formula	symmetry	functional	result	measured
LuAuAl	P-62m	DFT-PBEsol	shear modulus 40 GPa; E 108 GPa	-
rhombohedral Ca3SiO5	R3m	r2SCAN+rVV10	shear modulus 55 GPa; E 142 GPa	Ca3SiO5 (phase not stated): Young's modulus 135 GPa
IrP3O9	P-1	DFT-HSE06	calculated energy band gap 4.24 eV	-
calcite-type GaBO3	R-3c	DFT-PBEsol	total magnetic moment per atom 0.00 μB per atom	-